crystal; symmetry; case; method; remark; defect formation enthalpy ΔHf [eV]
zirconium palladium arsenide (ZrPdAs); #157; neutral Pd on the Zr site (Pd(Zr)), 27-atom host supercell, chemical potentials taken from the elemental phases; PBEsol; -; 1.4
Sc5Pd4Au intermetallic; #123; neutral Sc-site vacancy (V(Sc)) (site 2 of 3), 40-atom host supercell, chemical potentials taken from the elemental phases; r²SCAN-L; doubtful: it includes the strain energy of another functional's geometry; 2.1
Ga6PAs2Sb3; #1; neutral Ga-site vacancy (V(Ga)) (site 6 of 6), 24-atom host supercell, chemical potentials taken from the elemental phases; PBEsol+D3(BJ); doubtful: it includes the strain energy of another functional's geometry; 2.6
cesium rubidium sodium sulfide (CsRbNa2S2); #99; neutral S-site vacancy (V(S)) (site 1 of 2), 48-atom host supercell, chemical potentials taken from the elemental phases; r2SCAN; -; 4.7